InAlO3 (#194), external pressure of 4.5 GPa
functional: DFT (PBEsol)
remark: without LO-TO splitting
highest Γ-point phonon frequency: 786 1/cm

Ta3Si5 (Pmmm)
functional: PET-OMat-S (machine-learned potential)
formation energy from the elements: -0.21 eV/atom

BiCuSeO (P4/nmm), +1.6% uniaxial strain along [100], other dimensions held
functional: PET-MAD-S 1.6 (machine-learned potential)
E_strained − E_unstrained: 1.780 meV/atom
uniaxial stress σ (positive in tension): 2.023 GPa

ScAl3N4 (#8)
functional: DFT-LDA
remark: doubtful: it includes the strain energy of another functional's geometry
formation energy from the elements: -1.69 eV/atom

TiFeO3 (R3c)
functional: WC
highest spin magnetic moment among all atomic sites: 3.563 μB
experimental value: TiFeO3 (ilmenite, R-3): ordered moment 4 μB (for Fe)

PbSi5Ge6 (#156)
functional: MACE-MPA-0 (machine-learned potential)
volume: 23.3 A^3/atom

MgZnSn2O6 (#146)
functional: rigid-ion Morse (force field)
isotropic shear modulus μ (Hill approximation): 64.37 GPa
Hill-averaged Young's modulus: 168.8 GPa
elastic stiffness constant C11: 288.2 GPa
elastic stiffness constant C12: 115.1 GPa
elastic stiffness constant C13: 81.46 GPa
elastic stiffness constant C33: 228.0 GPa

ZrSnS3Se (P3m1), +1.5% biaxial strain in the (0001) plane, other dimensions held
functional: HSE06@PBE
computed band gap E_g: 1.38 eV

SnSi7C8 (#156)
functional: PET-MAD-S 1.6 (machine-learned potential)
softest optical mode frequency at q = 0 (negative if unstable): 78.13 1/cm

PbAl2ZrO6 (I-42m)
functional: DFT-LDA
computed minimum direct band gap: 2.824 eV

HfZrN2 (#187), -3% biaxial strain parallel to (11-20)
functional: PET-MAD-S 1.6 (machine-learned potential)
volume: 11.2 A^3/atom

zircon-type ZrSiO4, uniaxially strained by -4.5% along [110]
functional: DFT (PBE)
unit-cell parameter a: 6.619 Å
c: 6.068 Å
crystallographic density D_x: 4.591 g/cm^3
mean nearest-neighbour distance: 1.720 Å
shortest O–neighbor distance in the first coordination shell: 1.637 Å
longest O bond length in the first coordination shell: 1.637 Å
experimental value: unstrained ZrSiO4 (tetragonal, I41/amd): density 4.56 g/cm³ (293 K); unstrained ZrSiO4 (zircon, I41/amd): a = 6.607, c = 6.009 Å (natural, slightly radiation-damaged, R200 size fraction, X-ray powder diffraction)

SiIn (#119)
functional: PET-MAD-S 1.6 (machine-learned potential)
volume: 21.1 A^3/atom

Hf5CO4 (#166)
functional: DFT (PBE)
remark: doubtful: it includes the strain energy of another functional's geometry
formation energy from the elements: -1.92 eV/atom

gamma-P3N5, +1.2% biaxial strain parallel to (001)
functional: PBE0@PBE
computed minimum direct band gap: 5.255 eV

CoPtAl2 (#44)
functional: DFT (PBE)
formation energy from the elements: -0.76 eV/atom

In4AsN3 (#215)
functional: DFT (PBE)
K_0: 92 GPa

CoPt2NiSi4 (#6)
functional: DFT (PBE)
volume: 13.6 A^3/atom

Nb3Sb (Pm-3n), +2% uniaxial strain along [110]
functional: DFT (PBE)
remark: doubtful
density of states N(E) averaged over approximately E_F ± 0.2 eV: 0.499 states/eV per atom

Cu2CdSnO4 (#12), -2.4% biaxial strain parallel to (100)
functional: SevenNet-0+D3(BJ) (machine-learned potential)
volume: 13.7 A^3/atom

Pt3PdSi4 (#6), -1.6% biaxial strain parallel to (001)
functional: DFT (PBE)
volume: 15.0 A^3/atom

PbMnCl2I2, nanosheet, isotropic in-plane strain of +1.2%
functional: DFT (PBEsol)
CBM depth below vacuum: 4.06 eV

ZrSnS4 (P3m1), on the lattice of TiSnS4
functional: PBE+D3(BJ)
mean nearest-neighbour distance: 2.536 Å
average nearest-neighbor distance at the 6-coordinate Zr site: 2.532 Å

Ni3Au2CuSn6 (#164)
functional: DFT (PBE)
crystallographic density D_x: 9.508 g/cm^3
mean nearest-neighbour distance: 2.630 Å
unit-cell parameter a: 4.130 Å
c: 15.91 Å
average nearest-neighbor distance at the 8-coordinate Ni site: 2.649 Å

ScGa2AlO6 (#146), ordered, space group R3, 23% unlike pairs
functional: revPBE
computed band gap E_g: 3.68 eV

MnFeCo6 (P4/mmm)
functional: PET-OMat-S (machine-learned potential)
isotropic shear modulus μ (Hill approximation): 83.41 GPa
Hill-averaged Young's modulus: 192.2 GPa
elastic stiffness constant C11: 147.0 GPa
elastic stiffness constant C12: 60.35 GPa
elastic stiffness constant C13: 63.98 GPa
elastic stiffness constant C33: 158.1 GPa

NbW3S8 (#25)
functional: PBE+D3(BJ)
unit-cell parameter a: 3.193 Å
unit-cell parameter b: 11.98 Å
c: 5.536 Å
crystallographic density D_x: 7.063 g/cm^3
mean nearest-neighbour distance: 2.413 Å

alpha-quartz-type CO2, external pressure of 10 GPa
functional: HSE06@PBE
computed minimum direct band gap: 9.026 eV

Ti7V (P-6m2), +1% biaxial strain in the (0001) plane
functional: MACE-MPA-0 (machine-learned potential)
E_strained − E_unstrained: 2.267 meV/atom
mean in-plane stress σ_∥ (positive = tensile): 2.172 GPa

HfSi5Ge6 (#156)
functional: DFT (r2SCAN)
remark: doubtful: the gap is so narrow that the bands may be inverted
electron band mass: 0.62 m0

InAlBN3 (#8)
functional: HSE06@PBE
computed band gap E_g: 2.93 eV

MgCu2ZnO4 (P3m1)
functional: DFT (PBE)
formation energy from the elements: -1.22 eV/atom